Calculated properties

* TlBa₂F₇ (P2₁2₁2₁): r2SCAN volume per atom 16.4 Å^3/atom
* K₂Mg₂AsP (Pmma): HSE06 volume per atom 26.0 Å^3/atom